DFT results

At the r2SCAN meta-GGA level, Ta$_{9}$Au$_{2}$ (I4/mmm) shows a net spin moment of 0.00 μB per atom.

At the r2SCAN meta-GGA level, BeZnSi$_{2}$As$_{4}$ (Pc) shows a theoretical band gap of 1.32 eV.

According to r2SCAN meta-GGA, the (11$\bar{2}$2) face of Sc$_{2}$SnO (P3$_{1}$21) has a surface energy γ of 1.19 J/m².

According to HSE06 hybrid DFT, TlLa$_{15}$In$_{15}$RhO$_{48}$ (P1) has an E$_{f}$ of -2.48 eV/atom.

At the r2SCANh level, AgGa$_{15}$As$_{15}$I (P3m1) shows a net spin moment of 0.00 μB per atom.

At the HSEsol level, Mg9Zn2GaSe12 (Cm) shows a mean atomic volume of 25.2 Å³ per atom.

According to optB86b-vdW, LaBi (I4/mmm) has an E$_{f}$ of -0.72 eV/atom. When LaBi (NaCl type, Fm-3m) is measured, the formation enthalpy is -53 kcal/mol.

According to LAK, Sr21Zn41Si3P40 (P3) has a mean atomic volume of 21.3 Å³ per atom.

At the r2SCAN+rVV10 level, Ga$_{37}$As$_{34}$ (P3) shows a theoretical band gap of 0.00 eV.

According to r2SCAN meta-GGA, Sr$_{2}$ZrTaO$_{6}$ (P2$_{1}$/c) has a mean atomic volume of 13.5 Å³ per atom.

According to the study of a defect (r2SCAN, against HSE06's band edges, with one trapped carrier's self-interaction removed), interstitial Cu in Al4Si3O12 (I-42d) has an E$_{f}$(defect) at E$_{F}$ = (E$_{V}$ + E$_{C}$)/2 for the most favorable chemical potentials of 1.88 eV and a mid-gap formation enthalpy ΔH$_{f}$ of the Cu interstitial (Δμ_Cu = 0 relative to the element) of 1.88 eV.

According to GGA-PBEsol, RbGaTe$_{2}$ (I$\bar{4}$2d) has a modulus of rigidity of 8 GPa and a Young modulus of 21 GPa.

At the r2SCAN+U level, CuTiO$_{3}$ (P$\bar{1}$) shows an E$_{f}$ of -2.26 eV/atom.

At the r2SCAN meta-GGA level, Dy$_{11}$Y$_{5}$O$_{24}$ (P1) shows a mean atomic volume of 14.9 Å³ per atom.

At the r2SCAN meta-GGA level, ordered Mg$_{0.9375}$Zn$_{0.0625}$S (P$\bar{4}$2m) shows a mean atomic volume of 22.5 Å³ per atom.

According to HSE06, as a correction to r2SCAN+rVV10, the (001) face of LiBiF$_{6}$ (P$\bar{1}$) has an ionization energy (HSE06) of 12.23 eV and a HSE06 electron affinity of the most stable surface of 8.14 eV.